Compound, System, Functional, Remark, Result
reaction Al(EtCp)Cl* → Al(EtCp)* + Cl* on Al/Co-terminated CoAl(110), -, RPBE//rev-vdW-DF2, this method puts whole depositions too far uphill, ΔrE for separately adsorbed species -0.27 eV
reaction Mo((CH3)3CN)* + O* → Mo(CH3C(CH2)(CH3)N)* + OH* on Mo(321), -, RPBE//rev-vdW-DF2, this method puts whole depositions too far uphill, ΔrE for separately adsorbed species 0.80 eV
clean Ru(0001), "reaction Hf(OtBu)4 → Hf(OtBu)3* + OtBu* (Hf(OtBu)4 = tetrakis(tert-butoxo)hafnium) at a full inhibitor layer of acetylacetone (enol) (bound by Hacac → C5H7O2* + ½ H2; 2.5 per nm²), less one molecule per cell,, surface cell area 1.57 nm²", rev-vdW-DF2//r2SCAN+rVV10, not checked against measurements, energy of the adsorbed products relative to the separated reactants -0.22 eV
clean Cu(111), "reaction SiMe2(nOct)(NMe2) → SiMe2(nOct)* + NMe2* (SiMe2(nOct)(NMe2) = (dimethylamino)dimethyl(octyl)silane), surface cell area 1.48 nm²", RPBE//r2SCAN+rVV10, not checked against measurements, energy of the adsorbed products relative to the separated reactants 2.24 eV
"amorphous Si2N2O (1.7 NH2/nm², 3.4 OH/nm², 3.4 NH/nm²)", "reaction N-H* + Si3H8 → N-SiH2(SiH3)* + SiH4, surface cell area 1.18 nm²", ωB97M-V//r2SCAN+rVV10, not checked against measurements; its edge-sharing tetrahedra may be unusually reactive; one patch of a glass that a learned potential made; the slab has a lower form, "energy of the adsorbed products relative to the separated reactants -0.91 eV; ΔE, separated reactants → separated products -0.60 eV; byproduct desorption energy, E_des 0.31 eV"
the reaction CH3N(CH3)CH2C(CH3)O* → CH3N(CH3)CHC(CH3)O* + H* on Ni-terminated δ-Ni2Si(100) (axes b < a < c), -, RPBE//rev-vdW-DF2, not checked against measurements, ΔrE for separately adsorbed species 0.18 eV
pristine (100) surface of TiN, "reaction IMe → C5H8N2* (in which its C bonds to the surface's N; IMe = 1,3-dimethylimidazol-2-ylidene), surface cell area 1.16 nm²", r2SCAN+rVV10, not checked against measurements, energy of the adsorbed products relative to the separated reactants -1.38 eV
hydroxyl-terminated hexagonal La2O3(0001) with a surface OH density of 10.0 nm⁻², "reaction O-H* + MoO2Cl2 → O-MoO2Cl* + HCl (first ligand exchange), 1.20 nm² supercell", ωB97M-V//r2SCAN+rVV10, not checked against measurements, "energy of reaction between isolated reactants and isolated products -1.42 eV; E(separated products, best site found) − E(separated reactants) -1.66 eV; E(adsorbed products) − E(separated reactants), before desorption -1.70 eV; E_des (product) 0.29 eV"
reaction Ru(tmm)* → Ru* + tmm* on Ru/Si-terminated CsCl-type RuSi(110), tmm: trimethylenemethane, optB88-vdW//rev-vdW-DF2, this method puts whole depositions too far uphill, ΔrE for separately adsorbed species 0.77 eV
"CH3NH(ads) → CH3(ads) + NH(ads) on ZrSi2(021) (Si termination, axis order c < a < b)", -, rev-vdW-DF2, not checked against measurements, ΔrE for separately adsorbed species -0.79 eV
CHCHCCCH(ads) → CHCHC(ads) + CHC(ads) on mixed-terminated (Co/Si) CoSi(100), -, r2SCAN+rVV10//rev-vdW-DF2, not checked against measurements; the slab's lower magnetic state isn't used, ΔrE for separately adsorbed species 0.73 eV
amorphous Al2O3 surface with 7.2 F atoms per nm², "reaction F* + HfCl4 → Cl* + HfFCl3, surface cell area 1.11 nm²", optB88-vdW//r2SCAN+rVV10, not checked against measurements; one patch of a glass that a learned potential made; other bonds change too; the slab has a lower form, "energy of the adsorbed products relative to the separated reactants -1.55 eV; ΔE, separated reactants → separated products 0.01 eV; byproduct desorption energy, E_des 1.56 eV"